ZrNbSi4 in P2/c by SevenNet-0 (machine-learned potential) → lowest optical-branch frequency at the BZ center (negative for an imaginary mode) 83.13 cm^-1
rhombohedral Bi in R-3m, +1.5% biaxial strain in the (0001) plane, other dimensions held by GGA-PBEsol → lowest optical-branch frequency at the BZ center (negative for an imaginary mode) 61.96 cm^-1
Ge₇C in P3m1, no. 156 by GFN1-xTB (tight binding) → lowest optical-branch frequency at the BZ center (negative for an imaginary mode) 34.62 cm^-1
W₂NbCrN₄ in P3m1, no. 156 by PET-OMat-S (machine-learned potential) → lowest optical-branch frequency at the BZ center (negative for an imaginary mode) 43.14 cm^-1
CuAu-ordered InGaSb₂, uniaxially strained by +2% along [110] by AM05 → lowest optical-branch frequency at the BZ center (negative for an imaginary mode) 45.73 cm^-1
NaLiNb₂O₆ in R3, no. 146 by GGA-PBEsol → lowest optical-branch frequency at the BZ center (negative for an imaginary mode) 125.8 cm^-1, ε_∞ (isotropic average) 5.365, zero-frequency electronic refractive index (directional average) 2.316, birefringence Δn (n_e − n_o) -0.058
WMo₃S₈ in Imm2, no. 44 by PET-OMat-S+D3(BJ) (machine-learned potential) → lowest optical-branch frequency at the BZ center (negative for an imaginary mode) 26.29 cm^-1
InGaNAs in Pmm2, no. 25 by PET-OMat-S (machine-learned potential) → lowest optical-branch frequency at the BZ center (negative for an imaginary mode) 85.88 cm^-1